CuAuGe$_{2}$ [Pmn2$_{1}$]; RPBE; mean density of states in a window of roughly ±0.2 eV centred on E$_{F}$: 0.318 states/eV per atom
Hg2PbP2 [P-4m2], at 6 GPa; DFT (PBE); mean density of states in a window of roughly ±0.2 eV centred on E$_{F}$: 0.444 states/eV per atom
CdCoO$_{3}$ [Pm$\bar{3}$m]; DFT (PBEsol); mean density of states in a window of roughly ±0.2 eV centred on E$_{F}$: 0.764 states/eV per atom; spin polarization near the Fermi level: -78.94 %; max. atomic spin moment m$_{s}$: 1.745 Bohr magnetons
LuAuGe [P6$_{3}$mc]; PBE+SOC (remark: doubtful); mean density of states in a window of roughly ±0.2 eV centred on E$_{F}$: 0.146 states/eV per atom
V$_{2}$NbN$_{3}$ [P$\bar{6}$]; rSCAN; mean density of states in a window of roughly ±0.2 eV centred on E$_{F}$: 0.263 states/eV per atom
MnCoB$_{2}$ [Pmn2$_{1}$], uniaxially strained by +1.6% along [100]; DFT (PBE); mean density of states in a window of roughly ±0.2 eV centred on E$_{F}$: 0.498 states/eV per atom; spin polarization near the Fermi level: -49.91 %; max. atomic spin moment m$_{s}$: 1.769 Bohr magnetons; ΔE vs. the undeformed cell: 2.166 meV per atom; axial stress under uniaxial loading (tensile positive): 5.487 GPa
TiN [P6$_{3}$/mmc]; BLYP; mean density of states in a window of roughly ±0.2 eV centred on E$_{F}$: 0.491 states/eV per atom; average Fermi velocity: 4.807 10⁵ m/s
TaGe2 [I4/mmm]; rev-vdW-DF2; mean density of states in a window of roughly ±0.2 eV centred on E$_{F}$: 0.292 states/eV per atom; average Fermi velocity: 7.700 10⁵ m/s
BiP [F$\bar{4}$3m]; PBE+D3(BJ); mean density of states in a window of roughly ±0.2 eV centred on E$_{F}$: 0.441 states/eV per atom; energy per atom referenced to the R3m structure: 394.5 meV per atom
TiNb$_{2}$TaSi$_{4}$ [Pmm2], ε = +2% along [100], all other strain components zero; DFT (PBE); mean density of states in a window of roughly ±0.2 eV centred on E$_{F}$: 0.483 states/eV per atom
ordered W$_{0.5}$Mo$_{0.5}$Se$_{3}$ [Amm2]; rev-vdW-DF2; mean density of states in a window of roughly ±0.2 eV centred on E$_{F}$: 0.479 states/eV per atom
Fe$_{2}$PtNi [Pmm2]; WC; mean density of states in a window of roughly ±0.2 eV centred on E$_{F}$: 0.893 states/eV per atom; average Fermi velocity: 2.928 10⁵ m/s; spin polarization near the Fermi level: -46.46 %; max. atomic spin moment m$_{s}$: 2.629 Bohr magnetons
fcc Y [Fm$\bar{3}$m]; r2SCAN meta-GGA; mean density of states in a window of roughly ±0.2 eV centred on E$_{F}$: 1.687 states/eV per atom; average Fermi velocity: 3.295 10⁵ m/s; Voigt–Reuss–Hill shear modulus: 17.72 GPa; polycrystalline Young's modulus (Hill): 45.99 GPa; elastic constant C$_{11}$: 49.99 GPa; elastic constant C$_{12}$: 31.73 GPa [experiment: Y (hcp, P63/mmc): Young's modulus = 63.5 GPa (298 K); Y (α, P63/mmc): shear modulus = 25.5 GPa]
Ag$_{3}$Ni$_{3}$Sn$_{2}$ [Pm]; DFT (PBEsol); mean density of states in a window of roughly ±0.2 eV centred on E$_{F}$: 0.513 states/eV per atom
ZrPt$_{2}$NiGe$_{4}$ [Pm]; RPBE; mean density of states in a window of roughly ±0.2 eV centred on E$_{F}$: 0.500 states/eV per atom
Pt$_{3}$Cd$_{3}$In$_{2}$ [Pmm2], uniaxially strained by -1% along [010]; DFT (PBE); mean density of states in a window of roughly ±0.2 eV centred on E$_{F}$: 0.420 states/eV per atom; ΔE vs. the undeformed cell: 0.353 meV per atom; axial stress under uniaxial loading (tensile positive): -0.382 GPa
GeHg$_{2}$SnO$_{5}$ [P3m1]; MS2; mean density of states in a window of roughly ±0.2 eV centred on E$_{F}$: 0.149 states/eV per atom
HfZrCN [R3m], (10$\bar{1}$0)-plane biaxial strain: -3.6%, cell clamped out of plane; DFT (PBEsol); mean density of states in a window of roughly ±0.2 eV centred on E$_{F}$: 0.231 states/eV per atom; average Fermi velocity: 8.787 10⁵ m/s; ΔE vs. the undeformed cell: 69.21 meV per atom; half-trace of the in-plane stress tensor (compression negative): -27.66 GPa
HfSeTe [P3m1]; DFT (PBE); mean density of states in a window of roughly ±0.2 eV centred on E$_{F}$: 0.204 states/eV per atom; average Fermi velocity: 4.106 10⁵ m/s
WReS$_{3}$Se [P3m1], keeping the TiReS$_{3}$Se lattice; PBE+D3(BJ); mean density of states in a window of roughly ±0.2 eV centred on E$_{F}$: 0.455 states/eV per atom
full-Heusler CrCo$_{2}$Al, (111)-plane biaxial strain: +1.5%, cell clamped out of plane; DFT (PBEsol); mean density of states in a window of roughly ±0.2 eV centred on E$_{F}$: 0.990 states/eV per atom; average Fermi velocity: 1.250 10⁵ m/s; spin polarization near the Fermi level: 99.11 %; max. atomic spin moment m$_{s}$: 1.516 Bohr magnetons; half-trace of the in-plane stress tensor (compression negative): 7.555 GPa
MnFeCo$_{3}$Ni$_{3}$ [P$\bar{4}$m2]; DFT-LDA; mean density of states in a window of roughly ±0.2 eV centred on E$_{F}$: 1.341 states/eV per atom; spin polarization near the Fermi level: 15.48 %; max. atomic spin moment m$_{s}$: 2.405 Bohr magnetons
AuBi3 [P4/mmm], at 4 GPa; PBE+D3(BJ); mean density of states in a window of roughly ±0.2 eV centred on E$_{F}$: 0.446 states/eV per atom; average Fermi velocity: 11.21 10⁵ m/s
NiAs-type MoN [P6$_{3}$/mmc]; AM05; mean density of states in a window of roughly ±0.2 eV centred on E$_{F}$: 0.452 states/eV per atom; average Fermi velocity: 7.127 10⁵ m/s